According to r2SCAN, Ba$_7$Pd$_2$Ag$_2$ [Imm2, No. 44] has a barium 5p occupation number per atom of 6.0, a normalized first moment of the occupied Ba 5p projected density of states about E$_F$ of -14.48 eV, a palladium 4d occupation number per atom of 9.7, a normalized first moment of the occupied Pd 4d projected density of states about E$_F$ of -2.67 eV, a silver 4d occupation number per atom of 9.9 and a normalized first moment of the occupied Ag 4d projected density of states about E$_F$ of -4.97 eV.
According to r2SCAN+rVV10, LiTl$_2$PaTe$_4$ [P2/m, No. 10] has an average Bader volume of Li of 4.3 Å³, an average Bader volume of Tl of 31.7 Å³, an average Bader volume of Pa of 22.4 Å³ and an average Bader volume of Te of 43.2 Å³.
According to r2SCAN, Mg$_3$Cu$_2$Al [Fd$\bar{3}$m, No. 227] has an abs(C$_Q$) for Cu of 5.23 MHz, a highest pure quadrupole resonance frequency of copper of 2.62 MHz, an EFG tensor eigenvalue V$_{zz}$ for Al of -2.65 ×10²¹ V/m², an Al-site field-gradient asymmetry parameter of 0.00, an abs(C$_Q$) for Al of 9.39 MHz and a highest pure quadrupole resonance frequency of aluminum of 2.82 MHz.
At the r2SCAN+rVV10 shifted to the HSE06 gap level, C$_{12}$H$_{14}$Cl$_2$N$_2$Sn [P2$_1$/c, No. 14] shows a n (λ = 589 nm, E at 47° to a) of 1.70, a refractive index n$_b$ at 589 nm of 1.92 and a n at 589 nm along the indicatrix axis 40° from the crystallographic c axis of 1.93.